| Formula | Symmetry | Case | Functional | Result |
|---|---|---|---|---|
| KRbCdSnCl6 | R3 | - | DFT-r2SCAN | lowest ω_opt(Γ) (< 0 if imaginary) 18.73 1/cm; orientationally averaged electronic relative permittivity εr,∞ 3.400; static refractive index n(0) averaged over directions 1.844; Δn (ne − no) -0.041 |
| Co-Ni-Cu-Al compound CoNiCuAl2 | P3m1 | +4.5% [0001]/[1-100] shear strain | DFT-r2SCAN | lowest ω_opt(Γ) (< 0 if imaginary) 138.7 1/cm |
| D03 Fe3Al | - | (111)-plane biaxial strain: +2.4% | DFT-HSE06 | lowest ω_opt(Γ) (< 0 if imaginary) 194.6 1/cm |
| calcium zinc silicide CaZnSi | I41md | - | DFT-HSE06 | lowest ω_opt(Γ) (< 0 if imaginary) 109.0 1/cm |
| MgZnSSe | P-4m2 | - | DFT-r2SCAN | lowest ω_opt(Γ) (< 0 if imaginary) 57.44 1/cm; orientationally averaged electronic relative permittivity εr,∞ 4.888; static refractive index n(0) averaged over directions 2.211; Δn (ne − no) -0.033 |
| CuIn3P2Te2 | P-4m2 | - | DFT-r2SCAN | lowest ω_opt(Γ) (< 0 if imaginary) 44.18 1/cm; lattice thermal conductivity (κxx + κyy + κzz)/3 at room temperature 11.21 W m-1 K-1; basal-plane (⊥ c) lattice thermal conductivity at room temperature 12.94 W m-1 K-1; κL,c(300 K) 7.773 W m-1 K-1; orientation-averaged phonon thermal conductivity at room temperature for isotopically pure material 11.40 W m-1 K-1 |
| barium calcium antimonide Ba2CaSb2 | P-3m1 | - | DFT-PBEsol | lowest ω_opt(Γ) (< 0 if imaginary) 56.16 1/cm |
| ScNiF6 | R-3 | at 1.5 GPa | DFT-r2SCAN | lowest ω_opt(Γ) (< 0 if imaginary) 144.6 1/cm |
| Mg6SSe5 | C2/m | - | PET-OMAD-S (machine-learned potential) | lowest ω_opt(Γ) (< 0 if imaginary) 99.61 1/cm; lattice thermal conductivity (κxx + κyy + κzz)/3 at room temperature 4.728 W m-1 K-1; orientation-averaged phonon thermal conductivity at room temperature for isotopically pure material 4.799 W m-1 K-1 |
| cesium sodium thallium chloride CsNa2TlCl4 | P2/m | - | PET-OMat-S (machine-learned potential) | lowest ω_opt(Γ) (< 0 if imaginary) 26.36 1/cm |
| RhCoP | P4/nmm | - | DFT-HSE06 | lowest ω_opt(Γ) (< 0 if imaginary) 110.9 1/cm |
| SrMgAsO4F | C2/c | - | DFT-r2SCAN | lowest ω_opt(Γ) (< 0 if imaginary) 54.91 1/cm; orientationally averaged electronic relative permittivity εr,∞ 2.784; static refractive index n(0) averaged over directions 1.669 |
| RhCuAl6 | Fm-3m | - | DFT-HSE06 | lowest ω_opt(Γ) (< 0 if imaginary) 74.59 1/cm |
| titanium carbide Ti4C5 | I4/m | - | GFN1-xTB (tight binding) | lowest ω_opt(Γ) (< 0 if imaginary) 215.8 1/cm |
| aluminum indium phosphide Al2InP3 | P6322 | (10-10)-plane biaxial strain: -3.6% | GFN1-xTB (tight binding) | lowest ω_opt(Γ) (< 0 if imaginary) 59.03 1/cm |
| HfZrO4 | I-4m2 | -0.75% biaxial strain in the (001) plane | DFT-PBEsol | lowest ω_opt(Γ) (< 0 if imaginary) 120.6 1/cm; lattice thermal conductivity (κxx + κyy + κzz)/3 at room temperature 11.69 W m-1 K-1; basal-plane (⊥ c) lattice thermal conductivity at room temperature 14.66 W m-1 K-1; κL,c(300 K) 5.739 W m-1 K-1; orientation-averaged phonon thermal conductivity at room temperature for isotopically pure material 11.76 W m-1 K-1 |
| YSeI | Pmmn | (001)-plane biaxial strain: -2% | rVV10 | lowest ω_opt(Γ) (< 0 if imaginary) 39.53 1/cm |
| TaWMo4 | Cmmm | -2% biaxial strain in the (010) plane | DFT-r2SCAN | lowest ω_opt(Γ) (< 0 if imaginary) 143.2 1/cm |
| Ga3AlPAs3 | P3m1 | (0001)-plane biaxial strain: +1% | DFT-PBEsol | lowest ω_opt(Γ) (< 0 if imaginary) 48.86 1/cm |
| tungsten molybdenum carbide W3MoC4 | Pmm2 | - | PET-OMat-S (machine-learned potential) | lowest ω_opt(Γ) (< 0 if imaginary) 165.5 1/cm |
| Ta2MoNi | P4/mmm | - | MACE-MPA-0 (machine-learned potential) | lowest ω_opt(Γ) (< 0 if imaginary) 73.96 1/cm |
| CsRbHgF6 | P3m1 | - | DFT-PBEsol | lowest ω_opt(Γ) (< 0 if imaginary) -31.03 1/cm |
| Li2MgBr4 | Cmmm | +2.25% shear strain between [100] and [001] | rVV10 | lowest ω_opt(Γ) (< 0 if imaginary) 67.96 1/cm |
| InScCu2O2Te2 | P4mm | at 5 GPa | DFT-r2SCAN | lowest ω_opt(Γ) (< 0 if imaginary) 48.11 1/cm |